Calculated properties

gaseous AsMe3, name: trimethylarsine | ωB97M-V//ωB97X-D3(BJ) | first vertical ionization energy 8.60 eV | IE_ad 7.96 eV